compound; symmetry; case; functional; remark; result
trigonal NbSi2 (niobium disilicide); #153; -; r²SCAN; doubtful: the average over energy may be far from the value at the Fermi level itself, and can even change the other way; DOS near E_F (about ±0.4 eV) 0.301 states/eV per atom
trigonal NbWMo2S8; #156; neutral V_S (site 4 of 8), cell size N_atoms = 36; GFN1-xTB (tight binding); -; DOS near E_F (about ±0.4 eV) 0.292 states/eV per atom
NbSnS4; -; 2D form; PBE; doubtful; DOS near E_F (about ±0.4 eV) 0.348 states/eV per atom
trigonal PtNi2; #164; (0001) biaxial strain ε = -3% (a {111} plane of the underlying cubic structure); PBE; -; "DOS near E_F (about ±0.4 eV) 1.390 states/eV per atom; spin polarization P close to the Fermi level -62.59 %; maximum spin magnetic moment on a single atom 0.771 μ_B"
cubic Ni2Zn3Si; #227; neutral V_Ni, cell size N_atoms = 24; PBE; doubtful; DOS near E_F (about ±0.4 eV) 0.322 states/eV per atom
B1 indium mononitride; -; neutral V_In, cell size N_atoms = 32; PBE+D4; doubtful; DOS near E_F (about ±0.4 eV) 0.384 states/eV per atom
cubic Sr8GaHg7; #227; far configuration; PBE; -; "DOS near E_F (about ±0.4 eV) 0.676 states/eV per atom; energy change ΔE on forming the pair from isolated defects -0.004 eV"
monoclinic Be2Si2As3P; #6; Sb_Si (next to 2 As and 2 P), on 1 of 8 sublattice sites; rSCAN; -; DOS near E_F (about ±0.4 eV) 0.087 states/eV per atom